Calculated properties

r2SCAN+rVV10 predicts that the (100) surface of CaHOF (Pmn21) (slab thickness = 10.6 Å) has a specific surface energy of 1.0 J/m2.
HSE06 hybrid DFT gives the (001) surface of LuNbO4 (C2/m) (20.2 Å film) an average nearest-neighbor distance of 1.944 Å, a vertical distance between the film's topmost and bottommost nuclei of 20.00 Å and a closest atom–atom distance of 1.698 Å.
r2SCAN meta-GGA predicts that a neutral vacancy on the tantalum sublattice (site 3 of 7) in Ta7WC4 (Pm) (24-atom supercell) has an average displacement of first-nearest-neighbor atoms away from the defect site of 0.065 Å and a maximum atomic displacement in the host lattice of 0.108 Å.
PBEsol+SOC predicts that the (100) surface of NdRuAsO (P4/nmm) (4.0 Å film) has a highest spin magnetic moment among all atomic sites of 2.823 μB.
SevenNet-0 (machine-learned potential) gives Zr3NbBi (C2/m) (remark: doubtful: it relaxed to a cell whose proportions differ from the given one's by over 8%; without LO-TO splitting) a highest optical phonon frequency at Γ of 153 cm-1.
optB88-vdW gives Mg2NiAg (Fm-3m) an average DOS within approximately ±0.4 eV of the Fermi level of 0.418 states/eV per atom.
PET-OMAD-S (machine-learned potential) gives a neutral vacancy on the sulfur sublattice (next to 1 Al, 1 Cu and 2 Ti) in CuAlTiS4 (Imma) (28-atom cell, μ_i = μ_i(pure element)) an E_f of 2.6 eV.
r2SCAN meta-GGA predicts that AgLiCdSiSeS3 (P1) has a mass density of 4.041 g/cc, an average nearest-neighbor distance of 2.291 Å, a length of lattice vector a of 5.575 Å, a lattice constant b of 5.594 Å, a lattice constant c of 6.889 Å and a mean S–neighbor distance (4 nearest neighbors) of 2.416 Å.